Calculated properties

formula, space group, functional, remark, result
Bi2PtSr2, C2/m, r²SCAN+rVV10, -, volume 30.0 Å³/atom
NiRuGaAl, F-43m, r2SCAN meta-GGA, -, mean Bader basin volume (Ni) 13.5 Å³; mean Bader basin volume (Ru) 20.2 Å³; mean Bader basin volume (Ga) 11.3 Å³; mean Bader basin volume (Al) 5.4 Å³
Sn2RhMgLa, P4/nmm, r2SCAN meta-GGA, -, width of hyperbolic range 0.00 eV; mean interband ε2 from 800 to 2500 nm 19
AlRu5Ta2B2, P4/mbm, r2SCAN meta-GGA, -, mean interband ε2 from 800 to 2500 nm 18
ZrRb2H6, Ama2, r2SCAN meta-GGA, -, volume 14.6 Å³/atom
SbOF, Pnma, r²SCAN+rVV10 shifted to the HSE06 gap, -, refractive index at long wavelengths 2.07; electronic permittivity 4.30; refractive index at 589 nm 2.13; birefringence at long wavelengths 0.141; birefringence at 589 nm 0.146; Abbe number 25
NpHg2AgO6, P-1, r²SCAN+rVV10, -, calculated least direct gap with spin-orbit coupling 0.26 eV
Cr2SbTe6, P-31m, r²SCAN+rVV10, "metallic, and in good metals electrons carry most of the heat", bulk over shear modulus 2.17; longitudinal sound speed 3.44 km/s; transverse sound speed 1.84 km/s; mean sound speed 2.05 km/s; Debye temperature 202 K; minimum lattice thermal conductivity 0.43 W/(m K)
Cu2BiNaF8, I422, r²SCAN+U, -, magnetic moment 0.00 μB/atom
Mo2WVNb, P2_1/m, r2SCAN meta-GGA, -, calculated band gap with spin-orbit coupling 0.00 eV
La6Mg5Ag, Cmmm, r2SCAN meta-GGA, -, reflectance (450 nm) 55 %; reflectance (550 nm) 54 %; reflectance (633 nm) 63 %; reflectance (650 nm) 63 %
Mg2CrV3S8, R-3m, r2SCAN meta-GGA, -, calculated least direct gap 0.42 eV
RuNb8, I4/mmm, r2SCAN meta-GGA, -, unscreened plasma energy of free electrons 6.22 eV; least unscreened plasma energy over polarisations 5.62 eV; lowest plasmon 11.03 eV; plasmonic quality −ε1/ε2 at 633 nm 0.23; sunlight absorbed by an opaque piece 31 %; daylight through a 10 nm film 15 %
Rb11O5Br, C2/m, r²SCAN+rVV10, -, hole mass (along a) 1.2 m_e; hole mass (along b) 3.9 m_e
Al3CoLu2, P6_3/mmc, r2SCAN meta-GGA, -, mean Bader charge (Lu) 1.36 e; mean Bader charge (Co) -1.90 e; mean Bader charge (Al) -0.27 e
Al4Ir2Fe, R-3m, r2SCAN meta-GGA, -, width of hyperbolic range 0.00 eV; mean interband ε2 from 800 to 2500 nm 35
Pd2Mg2Sr, I4/mmm, r2SCAN meta-GGA, -, elastic constant (C11) 84.7 GPa; elastic constant (C12) 40.6 GPa; elastic constant (C13) 50.2 GPa; elastic constant (C33) 94.9 GPa; elastic constant (C44) 25.9 GPa; elastic constant (C66) 30.3 GPa
LiFeN, Pnma, r2SCAN meta-GGA, -, hole mass (along b) 2.6 m_e; hole mass (along c) 3.8 m_e; hole mass (along a) 8.8 m_e
BaMgIrO6, P312, r2SCAN meta-GGA, -, volume 14.9 Å³/atom
CdHgS2, R3m, GW (G0W0@r²SCAN), -, calculated band gap 1.12 eV
Al5Cu6Y, Fddd, r2SCAN meta-GGA, -, absorption of a small sphere in water (400 to 700 nm) 12 μm²/μm³; absorption of a small sphere in water (700 to 1350 nm) 4.1 μm²/μm³
SrCsSbCl6, P312, HSE06 hybrid DFT, -, calculated least direct gap 4.40 eV; calculated band gap with spin-orbit coupling 4.09 eV; calculated least direct gap with spin-orbit coupling 4.11 eV
Eu4N2HBr, R-3m, r2SCAN meta-GGA, -, magnetisation 2.06 T; spin polarisation at Fermi level 100 %
AuSr2Ge, P4/mmm, r2SCAN meta-GGA, -, states at Fermi level with spin-orbit coupling 0.46 per eV per atom